Simulation summary

HSE06 on r2SCAN geometries gives a Zn atom (bonded to 3 O; to 4 O without the defect; 1.73 Å from the defect) at an O vacancy (charge 0; the missing O was bonded to 1 In, 1 Ga and 2 Zn; nearest metals Ga at 1.5 Å, Zn at 1.7 Å, In at 2.3 Å, Zn at 2.6 Å and Zn at 3.3 Å) in am-InGaZnO4 (remark: such values missed their lab check; a learned potential made the glass) a C_Q(⁶⁷Zn) of 11.8 MHz.